Simulation summary

Crystal, Case, Method, Remark, Result
"Ru(0001) with 0.25 ML of O in hcp hollows, (2×2)", "band of the antisymmetric C-H stretch of CH3 bonded to Ru (2 modes per cell) at the reacting site after the step Pt(MeCp)Me3 → Pt(MeCp)Me2* + Me*, 1.0 nm² supercell", rev-vdW-DF2, such values missed their lab check in r2SCAN+rVV10; the product may have lower forms, intensity-weighted mean harmonic frequency 3006 1/cm
α-cristobalite SiO2(101) with a single-silanol density of 4.9 nm⁻², "band of the rock of CH3 bonded to Si (the highest in wavenumber of 3 such; 3 modes per cell) at the reacting site before the step O-SiMe3* + Si2Cl6 → O-Si(SiCl3)Cl2* + SiMe3Cl (earlier: SiMe3(NMe2) binds at O-H and loses NMe2 as HNMe2; SiCl3 = trichlorosilyl), 1.6 nm² supercell", r2SCAN+rVV10, such values missed their lab check in r2SCAN+rVV10, intensity-weighted mean harmonic frequency 856 1/cm; harmonic frequency with H replaced by D 751 1/cm
zinc-blende SiC, "Si interstitial (Si_i), 3C polytype, charge 0, C2v symmetry, local vibrational mode: the 2nd highest of 4, mostly of atoms other than the defect's Si", HSE06 at r2SCAN's lattice, may lie within the host's longitudinal optical band, ν_harm 1001 1/cm
otherwise H-terminated Si(001)-2×1, "band of the symmetric B-H stretch of BH2 bonded to two Si (one mode per cell) at the reacting site after the step BH3(g) → BH2* + H* (at neighbouring atoms of two dimers in one row (bare Si and bare Si)), 2.4 nm² supercell", rev-vdW-DF2, the product may have lower forms, ν̃_harm 2482 1/cm
amorphous InGaZnO4 surface with 6.9 OH groups per nm², "gain peak (mostly the antisymmetric Si-H stretch of SiH2 bonded to two O) in the infrared difference spectrum (after less before, reacting groups only, field normal to the surface, 20 cm-1 line width) of the step O-SiH3* + H2O → O-SiH2(OH)* + H2 (earlier: SiH3(NiPr2) binds at O-H and loses NiPr2 as HNiPr2), 1.2 nm² supercell", r2SCAN+rVV10, "such values missed their lab check in r2SCAN+rVV10; one small patch, and a learned potential made the glass; the product may have lower forms", ν̃_harm 2117 1/cm